[HSE06, on the structure from r2SCAN+rVV10, of the electrons alone, at long wavelengths] monoclinic SrGe₅(P₂Se₆)₃ in Pc, #7: birefringence Δn calculated with HSE06 = 0.213, n (HSE06) = 2.743
[r2SCAN] Ca₃Ga₂Si₃O₁₂ garnet: electronic part of the relative permittivity at the r²SCAN level = 3.22
[HSEsol] CuPt-ordered InGaSb₂ in R3m, #160: mean atomic volume = 31.0 Å^3/atom
[r2SCAN+U] 2H-barium manganite(10-10) slab in P6₃/mmc, #194: ionization energy = 4.42 eV